Si_B-V_B in hexagonal BN (at the measured lattice, charge -1, spin 1/2, about C1 symmetry, nucleus: B with 3 N at 1.39 to 1.47 Å, 3.89 Å from the atom with the most spin) was studied in HSE06 hybrid DFT (remark: in a test radical the isotropic part was over 25% off the all-electron value), where its isotropic ¹¹B hyperfine coupling a equals 12.3 MHz and its axial ¹¹B hyperfine coupling b (A∥ = a + 2b) equals 3.62 MHz.